First-principles data

We ran HSE06 on monoclinic ZrMgNa2S4 in #10 and found that its calculated smallest direct band-gap energy Eg,dir is 1.98 eV.